DFT results

We ran r2SCAN+rVV10 on the etch step CH2F2(g) → CH2F (on 1 Hf and 1 O) + F (on 2 Hf) (CH2F2 breaking its C-F bond) on clean (001)-oriented slab of monoclinic HfO2 (lateral cell area of 1.06 nm²) (remark: not checked against measurements; the surface is metastable, as it has a lower form) and found that its pre-reaction adsorption energy, negative for a bound state is -0.83 eV and its reaction energy from the separated reactants to the product is -3.52 eV.

We ran r2SCAN+rVV10 on the reaction O-HfCl3* + NH3 → O-HfCl2(NH2)* + HCl (co-reactant's ligand exchange; following O-H* + HfCl4 → O-HfCl3* + HCl; the grafted Hf is bonded to one O and one OH of the surface) on hydroxylated (101) surface of α-cristobalite SiO2, 4.9 OH nm⁻², all single silanols (1.63 nm² slab cell) (remark: not checked against measurements) and found that its adsorption energy prior to reaction, negative for binding is -1.25 eV, its reaction energy from separated reactants to separated products is 0.90 eV, its E(separated products, best site found) − E(separated reactants) is 0.82 eV, its reaction energy to the adsorbed product state, referenced to the separated reactants, before desorption is 0.55 eV and its energy of desorption of the gaseous product is 0.35 eV.

When the ligand transfer O* + BF3 → O-BF2* + F*, which hands F to a top In atom (originally bonded to 5 O) on bare bixbyite In2O3(111) (1.78 nm² cell) is calculated with rev-vdW-DF2//r2SCAN+rVV10 (remark: not checked against measurements), the pre-reaction adsorption energy, negative for a bound state is -1.54 eV.

We ran HSE06-D3(BJ)//r2SCAN+rVV10 with a ωB97M-V cluster correction on the etch step (*N)2(*NH)Si(NH2) + FNO(g) → (*N)2(*NH)SiF + NH2(NO)(g) (FNO replacing NH2) on (0001) surface of β-Si3N4 with 6.0 NH2 nm⁻² and 6.0 NH nm⁻² (lateral cell area of 1.50 nm²) (remark: not checked against measurements) and found that its pre-reaction adsorption energy, negative for a bound state is -0.11 eV, its reaction energy from the separated reactants to the separated products is -1.60 eV, its reaction energy to the adsorbed products, referenced to the separated reactants, excluding desorption is -2.10 eV and its ΔE_des of the gaseous product is 0.51 eV.

When the reaction SiH3(g) + Cl* → SiH3Cl(g) (abstraction by a radical) at a surface Ge atom next to Ge on Cl-covered Si(001)-2×1 (2.36 nm² cell) is calculated with HSE06-D3(BJ)//r2SCAN+rVV10 with a CCSD(T) cluster correction (remark: not checked against measurements), the adsorption energy prior to reaction, negative for binding is -0.13 eV, the reaction energy from separated reactants to separated products is -1.08 eV, the reaction energy to the adsorbed product state, referenced to the separated reactants, before desorption is -1.38 eV and the energy of desorption of the gaseous product is 0.30 eV.

When the etch step (*Ge)2(*GeH)SiH + H2O2(g) → (*Ge)(*GeH)SiH(OH) + *Ge(OH) (H2O2 breaking the Si-Ge back bond; Ge in place of three of the site's Si neighbours) on Si(100)-(2×1) passivated with one H per dimer atom (two per dimer) (lateral cell area of 1.18 nm²) is calculated with HSE06-D3(BJ)//r2SCAN+rVV10 (remark: not checked against measurements), the pre-reaction adsorption energy, negative for a bound state is -0.26 eV and the reaction energy from the separated reactants to the product is -3.55 eV.

When the etch step O3(g) → O (on 1 Ir) + O2 (on 2 Ir) (O3 breaking its O-O bond) on bare Ir(111) (1.02 nm² cell) is calculated with RPBE//r2SCAN+rVV10 (remark: not checked against measurements), the pre-reaction adsorption energy, negative for a bound state is -1.50 eV.

We ran r2SCAN+rVV10 on the reaction O-H* + Sn(iPr)(NMe2)3 → O-Sn(iPr)(NMe2)2* + HNMe2 (first ligand exchange) on OH-covered wurtzite ZnO(0001) with 5.6 bridging OH groups per nm² (1.08 nm² slab cell) (remark: not checked against measurements; the polar slab has an unscreened field) and found that its adsorption energy prior to reaction, negative for binding is -2.24 eV, its reaction energy from separated reactants to separated products is -1.70 eV, its E(separated products, best site found) − E(separated reactants) is -2.22 eV, its reaction energy to the adsorbed product state, referenced to the separated reactants, before desorption is -2.45 eV and its energy of desorption of the gaseous product is 0.75 eV.

When the ligand transfer F* + HCl → Cl* + HF, which hands Cl to the added Zr atom (originally bonded to 6 F) on β-ZrF4(100) with one added ZrF4 unit (lateral cell area of 1.54 nm²) is calculated with ωB97M-V//r2SCAN+rVV10 (remark: not checked against measurements), the pre-reaction adsorption energy, negative for a bound state is -0.48 eV, the reaction energy from the separated reactants to the separated products is 0.39 eV, the reaction energy to the adsorbed products, referenced to the separated reactants, excluding desorption is -0.67 eV and the ΔE_des of the gaseous product is 1.06 eV.

We ran HSE06-D3(BJ)//r2SCAN+rVV10 with a ωB97M-V cluster correction on the etch step (*Ge)GeF3 + H2O(g) → *GeH + GeF3(OH)(g) (H2O breaking the last Ge-Ge back bond; once the site has reacted with 2 HF) on Ge(100)(2×1) with two H atoms per dimer (one on each Ge) (periodic slab with a lateral area of 1.28 nm²) (remark: not checked against measurements) and found that its pre-reaction adsorption energy (negative = favorable) is -0.31 eV.

When the reaction SiH3CH3(g) → SiH2CH3* + H* (dissociative adsorption) at the two atoms of one dimer (bare Si and bare Si) on clean Si(001)-2x1, one subsurface As just under the site (2.36 nm² slab cell) is calculated with RPBE//r2SCAN+rVV10 (remark: not checked against measurements; its electronic state is in doubt), the adsorption energy prior to reaction, negative for binding is 0.14 eV and the reaction energy relative to the separated reactants is -1.44 eV.

We ran ωB97M-V//r2SCAN+rVV10 on the reaction GaCl3(g) + H* → GaCl2* + HCl(g) (exchange with a surface group; the molecule's Cl atom bonds to the surface group's H atom, and the rest of the molecule stays on the surface) at a surface Al atom on H-precovered AlN(0001) (H on 3 of every 4 surface atoms, 1.00 nm² slab cell) (remark: not checked against measurements) and found that its adsorption energy prior to reaction, negative for binding is -2.16 eV.

We ran r2SCAN+rVV10 on the reaction C2H2(g) → C2H2* (addition to dangling bonds; one C atom bonds to each site) at an atom of a step's edge and a top atom bonded to it (bare C and bare Si) on stepped 4H-SiC(0001) surface with bilayer steps, H-terminated except at the reaction site (2.62 nm² slab cell) (remark: not checked against measurements) and found that its adsorption energy prior to reaction, negative for binding is -0.64 eV and its reaction energy relative to the separated reactants is -3.00 eV.

When the reaction O-H* + Hf(NEtMe)4 → O-Hf(NEtMe)3* + HNEtMe (first ligand exchange) on hydroxylated monoclinic ZrO2(001), with 7.5 bridging OH per nm² (periodic cell with a 1.07 nm² cross section) is calculated with r2SCAN+rVV10 (remark: not checked against measurements), the adsorption energy prior to reaction (negative values indicate binding) is -2.37 eV, the reaction energy from separated reactants to separated products is -1.56 eV, the reaction energy at the best site found, after byproduct desorption and relative to the separated reactants is -2.79 eV, the ΔE_rxn from separated reactants to products still adsorbed on the surface is -2.57 eV and the volatile by-product desorption energy is 1.01 eV.

We ran rev-vdW-DF2//r2SCAN+rVV10 on the reaction O-Sn(OMe)3* + H2O → O-Sn(OH)(OMe)2* + MeOH (co-reactant's ligand exchange; following O-H* + Sn(OMe)4 → O-Sn(OMe)3* + MeOH; the grafted Sn is bonded to one O and one OH of the surface) on amorphous InGaZnO4 with 6.9 OH per nm² (1.16 nm² cell) (remark: not checked against measurements; one patch of a glass that a learned potential made) and found that its adsorption energy prior to reaction, negative for binding is -0.99 eV, its reaction energy from separated reactants to separated products is 0.20 eV, its E(separated products, best site found) − E(separated reactants) is -0.01 eV, its reaction energy to the adsorbed product state, referenced to the separated reactants, before desorption is -0.60 eV and its energy of desorption of the gaseous product is 0.80 eV.

We ran ωB97M-V//r2SCAN+rVV10 on the ligand transfer F* + HCl → Cl* + HF, which hands Cl to a top Al atom (originally bonded to 6 F) on α-AlF3(01-12) at its sixfold-coordinated site (lateral cell area of 1.92 nm²) (remark: not checked against measurements) and found that its pre-reaction adsorption energy, negative for a bound state is -0.96 eV, its reaction energy from the separated reactants to the separated products is 0.31 eV, its reaction energy to the adsorbed products, referenced to the separated reactants, excluding desorption is -1.01 eV and its ΔE_des of the gaseous product is 1.32 eV.